With PBEsol, we obtain for HfSi2 [Immm, No. 71] a longitudinal sound speed in the polycrystalline material of 5.483 km/s, a transverse elastic wave velocity in the polycrystal of 3.099 km/s and a ΘD (elastic) of 410.1 K. Calculations on Co [Fm-3m] (at 5 GPa) with PBEsol yield a net magnetic moment μ of 1.61 μ_B/atom. In the lab, Co (close-packed cubic, Fm-3m) at ambient pressure shows a saturation moment per atom of 1.7 μB.